Simulation summary

GGA-PBEsol gives wurtzite BeO with Zn on 25% of the cation sites (stress-free, one quasi-random Be36Zn12O48 cell) (remark: not checked against measurements) a longitudinal sound speed along c at open circuit of 9.50 km/s.
r²SCAN+rVV10 gives the reaction O-Si(OEt)3* + NH2 → O-Si(OEt)2(OCHMe)* + NH3 (hydrogen abstraction by a radical; following O-H* + Si(OEt)4 → O-Si(OEt)3* + EtOH; the grafted Si is bonded to one O of the surface) on α-cristobalite SiO₂(101) with a single-silanol density of 4.9 nm⁻² (simulation cell of area 1.63 nm²) (remark: charges from the smooth valence density) a Bader charge of the reacting C atom at the transition state of 0.42 e, a Bader charge of the reacting H atom at the transition state of 0.22 e and a Bader charge of the reacting N atom at the transition state of -0.98 e.
r²SCAN with a full core hole gives an O atom (neighbours Ga at 1.80 Å (which has 4 O), Ga at 2.04 Å (5 O), In at 2.14 Å (6 O)) in amorphous In-Ga-Zn oxide (In:Ga:Zn = 1:4:1) (defect-free, quenched sample 1, 1 eV broadening, energy scale calibrated to ZnO's measured peak) (remark: not checked against measurements; a learned potential made the glass) a peak cross-section of the O K-edge absorption (1st of 5 peaks) of 1.09 Mb, a peak cross-section of the O K-edge absorption (2nd of 5 peaks) of 0.74 Mb, a peak cross-section of the O K-edge absorption (3rd of 5 peaks) of 0.64 Mb, a peak cross-section of the O K-edge absorption (4th of 5 peaks) of 0.50 Mb and a peak cross-section of the O K-edge absorption (5th of 5 peaks) of 0.41 Mb.
ωB97M-V/SMD//B3LYP-D4 predicts that the aqueous cleavage of the Si-O bond of Si(OSi(OH)3)F2-OSi(OH)3 (a cluster model of SiO2) by acid hydrolysis with H3O⁺ (microsolvated by 3 extra waters, 1 mol/L etchant, associative route) (remark: this method missed its lab check; probably too high, as the hydronium must stay beside the bond) has an electronic energy of the third intermediate relative to the separated reactants (adduct) of -10.0 kJ/mol, an electronic energy of the fourth transition state relative to the separated reactants (Si-O breaks) of -7.5 kJ/mol and an electronic energy of the product complex relative to the separated reactants of -28.4 kJ/mol.